At the r2SCAN on HSE06 geometries level, the (Vac_{Ti} + Vac_{O}) complex in antiferrodistortive STO (charge -1, spin 1/2, on the O site with 4 Sr and 2 Ti at a mean 2.49 Å, about C1 symmetry, nucleus: Sr with 11 O at 2.51 to 2.84 Å, 2.51 Å from the atom with the most spin) (remark: this charge is never the stable one; some of the distortion may be the host's own) shows a quadrupole coupling eQVzz/h of ⁸⁷Sr of -37.0 MHz and a net spin on the atom (in its Voronoi cell) of -0.004 electrons.